Within r2SCAN+rVV10, the etch step CF4(g) → CF (on 3 Nb) + 3 F (each on 3 Nb) (CF4 breaking its C-F bond) on Nb(110) at zero adsorbate coverage (1.23 nm² supercell) is found to have a F-C distance at the transition state (a bond that the reaction breaks) of 1.75 Å and a lower bound on the transition state's imaginary frequency of 643 cm-1.